First-principles data

r2SCAN predicts that Pb2BiTaO6 (Pmm2) (remark: doubtful) has a hole mass (harmonic mean over directions) of 1.469 m_e.